Simulation summary

With r²SCAN, we obtain for NaCl-type SmO a DOS within ~0.2 eV of EF of 1.140 states/eV per atom, an average vF of 1.376 10⁵ m/s, a spin polarization P close to the Fermi level of 86.04 % and a maximum spin magnetic moment on a single atom of 5.409 Bohr magnetons. Calculations on monoclinic ZrPtS4 [P2/m, #10] (+1.5% biaxial strain parallel to (100), zero out-of-plane strain) with HSE06@PBE yield a calculated E_gap of 1.36 eV. With Stillinger-Weber (force field), we obtain for orthorhombic ordered Cd0.25Zn0.75Se [Pmm2, #25] ((100) plane strained biaxially by +3.6%) a volume per atom of 24.9 Å³/atom. Calculations on orthorhombic titanium orthosilicate [Pmc2_1, #26] with MACE-MPA-0 (machine-learned potential) yield a wavenumber of the lowest-lying optical phonon at the Brillouin zone centre (negative if imaginary) of 61.08 cm-1. Calculations on rhombohedral ScYO3 [R3c, #161] (uniaxial strain ε = -0.75% along [0001]) with PET-MAD-S 1.6 (machine-learned potential) yield a volume per atom of 12.8 Å³/atom. With WC, we obtain for CuPt-ordered GaP0.5As0.5 [R3m, #160] a calculated minimum direct energy gap of 0.618 eV. In experiments on GaP0.5As0.5 (alloy, F-43m), the smallest direct gap is 2.04 eV (polycrystal, 1e+17 carriers per cm³, 300 K, electroreflectance). Calculations on NbTaV2Si4 [Pmmm] (at 8 GPa) with GGA-PBEsol yield a volume per atom of 13.5 Å³/atom. With PET-OMAD-S (machine-learned potential), we obtain for hexagonal Au2BiSn [P-6m2, #187] an arithmetic mean of the Voigt and Reuss shear moduli of 19.81 GPa, a Young's modulus (Voigt–Reuss–Hill average) of 55.09 GPa, a second-order elastic constant C11 of 104.6 GPa, a second-order elastic constant C12 of 69.66 GPa, a second-order elastic constant C13 of 69.38 GPa and a second-order elastic constant C33 of 136.1 GPa. Calculations on Ni4AgCuSn2 [R-3m] with GGA-PBE yield an enthalpy of formation of -0.09 eV atom⁻¹. Calculations on orthorhombic Ir5Ni3Ge4 [Pmm2, #25] (at 6 gigapascals) with GGA-PBEsol yield a volume per atom of 13.1 Å³/atom. Calculations on In6Te2Se3S [Cm] (-4.5% biaxial strain in the (010) plane) with PBE+D3(BJ) yield a volume per atom of 29.1 Å³/atom. With HSEsol, we obtain for Cs2Fe2Cl3I3 [Cm] a calculated E_gap of 2.99 eV. Calculations on SrMn2As2 [P-3m1] with LDA (VWN) (remark: not the ground state) yield a magnetization M of 0.89 μB/atom. Calculations on orthorhombic Sr2HfTiO6 [Pmm2, #25] with rSCAN (remark: doubtful: it includes the strain energy of another functional's geometry) yield an enthalpy of formation of -3.60 eV atom⁻¹. With GGA-PBE, we obtain for tetragonal LuYCo8B8 [P-4m2, #115] a volume per atom of 9.6 Å³/atom. With PBE+D3(BJ), we obtain for SnSi4C5 [Imm2] a direction-averaged hole mass mh (harmonic mean) of 0.576 m_0.